{"formula": "3C-SiC", "sg": "#216", "case": "Li at the Si position, defect conc. 1E20/cm³, zero charge, 3 unpaired e⁻", "xc": "HSE06 (partly with r2SCAN force constants) + T-matrix and Boltzmann transport", "remark": "the same calculation in r2SCAN missed its lab check; leaves out scattering by the defect's spin or reorientation; may not be converged in the phonon mesh; the change in the bonds probably reaches beyond the atoms calculated; from a small supercell, whose images affect the defect strongly", "phonon thermal conductivity at room temperature with the defect's mass mismatch but unchanged force constants [W/m-K]": 433, "lattice thermal conductivity at room temperature with defect scattering from force-constant changes only [W/m-K]": 217}